Simulation summary

PtTi5O12 in Pnc2
functional: r²SCAN+U
energy of formation: -2.9 eV per atom

monoclinic Zr₉Sn₂C₆Sb₂ in P2/m, monoclinic
functional: r2SCAN
energy of formation: -0.9 eV per atom

cubic Sc₂Ti₆N₇ in P4₃32, cubic
functional: r2SCAN
net moment: 0.0 μB per atom

tetragonal ordered Ba₀.₅Sr₀.₅Te in P4/mmm, tetragonal, (110) face
functional: r²SCAN+rVV10
ionization potential: 4.5 eV